Calculated properties

| Compound | Symmetry | Theory | DOS near EF (about ±0.2 eV) [states/eV per atom] |
|---|---|---|---|
| monoclinic Cu4In2SnSb | Pm, monoclinic | HSEsol | 0.273 |